Simulation summary

[r2SCAN+SOC] Tl3Bi2CrSe6 (space group C2/m, monoclinic): orbital moment of Bi with magnetisation in the [1 0 −0.23] direction = -0.006 μB, orbital moment of Cr with magnetisation in the [1 0 −0.23] direction = -0.020 μB
[r2SCAN+SOC] Ba2TaVO6 (space group I4/mmm, tetragonal): magnetocrystalline anisotropy constant = -0.43 MJ/m³, MCA energy = -0.36 meV per magnetic atom
[HSE06+SOC] Ba2LuNbO6 (space group Fm-3m), holes: peak relaxation-time-normalized power factor at room temperature = 37 ×10¹⁰ W/(m K² s), peak relaxation-time-normalized power factor at 600 K = 67 ×10¹⁰ W/(m K² s), peak relaxation-time-normalized power factor at 900 K = 82 ×10¹⁰ W/(m K² s)
[r2SCAN+rVV10] Na2AgOsCl8 (space group P2/m, monoclinic): EFG tensor eigenvalue V_zz for Os = 20.0 ×10²¹ V/m², asymmetry parameter of the electric field gradient at Os = 0.05, abs(C_Q) for Os = 417 MHz, highest Os NQR frequency = 208 MHz
[r2SCAN+SOC] MnFeAl2 (space group Pmmm): orbital magnetic moment of manganese with spins along the a axis = 0.017 μB, orbital magnetic moment of iron with spins along the a axis = 0.045 μB, m_orb(Mn) for M ∥ c = 0.016 μB, m_orb(Fe) for M ∥ c = 0.046 μB
[r2SCAN] Ta2Co3Si (space group P6_3/mmc, hexagonal): universal anisotropic index = 0.29
[r2SCAN] Na2BiF6 (space group P4_2/mnm, tetragonal): theoretical minimum direct band gap = 0.57 eV, theoretical band gap with SOC = 0.54 eV
[r2SCAN] BaPdPtSn2 (space group I-4m2, tetragonal): EFG tensor eigenvalue V_zz for Pt = 5.08 ×10²¹ V/m², asymmetry parameter of the electric field gradient at Pt = 0.00
[r2SCAN+SOC] BaBi2O5 (space group Cmcm), electrons (remark: The undoped crystal's own electrons and holes change the coefficient by 10 μV/K or more up to 10²⁰ per cm³ at 300 K, up to 10²⁰ at 600 K and up to 10²¹ at 900 K, and the second set's often at heavier doping and lower temperature too. Those values hang on the overlap, and on giving electrons and holes the same relaxation time. r2SCAN can close a real gap. HSE06 gives these bands no gap): thermopower at 900 K for a doping level of 1e+18 cm⁻³ = -8 uV/K
[r2SCAN+SOC] FePtAu2 (space group P4mm): MCA energy = -1.0 meV per magnetic atom
[r2SCAN] amorphous SiO2/largely crystalline HfO2 with an oxide layer of 75% V and 25% W (remark: a learned potential made the glass; the threshold shift missed its lab check): ΔV_T = -0.263 V, E_form per cation w.r.t. crystalline oxide = -0.096 eV
[HSE06+SOC] AgPtAsS2 (space group Cmc2_1, orthorhombic): intrinsic S at room temperature (DOS scattering model) = -389 uV/K